DFT results

- CH₃C(C)C(CH₂)O(a) → CH₃C(C)C(CH)O(a) + H(a) on the Ru(0001) facet: harmonic transition-state theory on rev-vdW-DF2 (remark: this method missed its lab check on barriers) log10 of the rate constant of the forward reaction in s⁻¹ at 200 °C 6.7, log10 of the rate constant of the forward reaction in s⁻¹ at 300 °C 7.8, log10 of the rate constant of the forward reaction in s⁻¹ at 400 °C 8.7, log10 of the reverse rate constant in s⁻¹ at 300 °C, per site at unit coverages 6.2
- Al(CH₂CHCH₂)(CH₃)(ads) → Al(CH₃)(ads) + CH₂CHCH₂(ads) on mixed-terminated (Al/Rh) RhAl(110): harmonic transition-state theory on RPBE//rev-vdW-DF2 log10 of the rate constant of the forward reaction in s⁻¹ at 200 °C 10.9, log10 of the rate constant of the forward reaction in s⁻¹ at 300 °C 11.2, log10 of the rate constant of the forward reaction in s⁻¹ at 400 °C 11.4, log10 of the reverse rate constant in s⁻¹ at 300 °C, per site at unit coverages 5.8
- the reaction BH* → B* + H* on Mo(110) precovered with 10.7 F per nm², 1.12 nm² cell: harmonic transition-state theory on rev-vdW-DF2 (remark: this method missed its lab check on clean surfaces' barriers; the layer rearranges into a higher form than its reference, and a lower one may exist; the layer has a lower arrangement that the search missed; the barrier may be too high, as the path starts above the reactants' lowest state) log10 of the rate constant of the forward reaction in s⁻¹ at 200 °C 5.9, log10 of the rate constant of the forward reaction in s⁻¹ at 300 °C 7.1, log10 of the rate constant of the forward reaction in s⁻¹ at 400 °C 7.9
- Ti(C₆H₆)* ⟶ Ti* + C₆H₆* dissociation on the Al-terminated (110) facet of Al₃Ti: harmonic transition-state theory on r2SCAN+rVV10//rev-vdW-DF2 (remark: the same calculation in rev-vdW-DF2 missed its lab check on barriers; the saddle has no imaginary mode on a rigid slab) log10 of the rate constant of the forward reaction in s⁻¹ at 200 °C -10.3, log10 of the rate constant of the forward reaction in s⁻¹ at 300 °C -6.0, log10 of the rate constant of the forward reaction in s⁻¹ at 400 °C -3.1, log10 of the reverse rate constant in s⁻¹ at 300 °C, per site at unit coverages 9.2
- the reaction chd* → cyclo[CH2CHCHCHCHCH]* + H* on Si-terminated C49-TiSi2(021) (axes a < c < b), chd: 1,3-cyclohexadiene: harmonic transition-state theory on rev-vdW-DF2 (remark: this method missed its lab check on barriers) log10 of the rate constant of the forward reaction in s⁻¹ at 200 °C 4.1, log10 of the rate constant of the forward reaction in s⁻¹ at 300 °C 5.8, log10 of the rate constant of the forward reaction in s⁻¹ at 400 °C 6.9, log10 of the reactive sticking probability at 300 °C -0.7
- CH₃N(C)CH₂CNCH₃(a) → CH₃N(C)CH₂CNCH₂(a) + H(a) on the Co(0001) facet: harmonic transition-state theory on RPBE//rev-vdW-DF2 log10 of the rate constant of the forward reaction in s⁻¹ at 200 °C 0.1, log10 of the rate constant of the forward reaction in s⁻¹ at 300 °C 2.3, log10 of the rate constant of the forward reaction in s⁻¹ at 400 °C 3.9, log10 of the reverse rate constant in s⁻¹ at 300 °C, per site at unit coverages 7.9
- CH₃C(O)NCH(a) → CH₃C(O)NC(a) + H(a) on the Rh(111) facet: harmonic transition-state theory on RPBE//rev-vdW-DF2 (remark: the saddle has no imaginary mode on a rigid slab) log10 of the rate constant of the forward reaction in s⁻¹ at 200 °C 11.8, log10 of the rate constant of the forward reaction in s⁻¹ at 300 °C 12.1, log10 of the rate constant of the forward reaction in s⁻¹ at 400 °C 12.3, log10 of the reverse rate constant in s⁻¹ at 300 °C, per site at unit coverages 6.0
- the reaction C2H2* → 2 CH* on Si-terminated NiSi2(111): harmonic transition-state theory on RPBE//rev-vdW-DF2 (remark: a much lower path may exist) log10 of the rate constant of the forward reaction in s⁻¹ at 200 °C -7.4, log10 of the rate constant of the forward reaction in s⁻¹ at 300 °C -3.8, log10 of the rate constant of the forward reaction in s⁻¹ at 400 °C -1.2, log10 of the reverse rate constant in s⁻¹ at 300 °C, per site at unit coverages 4.9, log10 of the reactive sticking probability at 300 °C -10.5